compound, case, method, remark, weight of the assigned motion in the band [%]
amorphous SiO₂ surface with 4.1 OH groups per nm², "band of the torsion of OH bonded to Si (one mode per cell) at the reacting site before the step O-H* + O-Hf(NEtMe)3* → (O)2Hf(NEtMe)2* + HNEtMe (earlier: Hf(NEtMe)4 binds at O-H and loses NEtMe as HNEtMe), cell covering 1.5 square nanometres", r2SCAN+rVV10, "one small patch, and a learned potential made the glass", 77